Simulation summary

SrLi₂As₂ [#139] by PBEsol, harmonic => lowest zone-centre optic phonon wavenumber calculated with PBEsol (negative when imaginary) 73 1/cm, PBEsol maximum zone-center phonon frequency without the nonanalytic term 391 1/cm, min ω_ph(q) over cell-doubling q (PBEsol, < 0 if imaginary) 47 1/cm, PBEsol minimum phonon frequency ω_min (negative if imaginary, otherwise set to 0) 0 1/cm, maximum lattice vibrational frequency at the PBEsol level 401 1/cm, PBEsol mean phonon frequency ⟨ω⟩ 210 1/cm
SmAgSe2 [R-3m] by r2SCAN+rVV10 (remark: 4f moments left out) => net magnetic moment μ 0.00 μB/atom
Pd₃Mg₂Y [#164] by r²SCAN => net magnetic moment μ 0.00 μB/atom
Al(NO3)(SeO3)·6H2O [R3] by r2SCAN+rVV10 => formation energy -1.14 eV/atom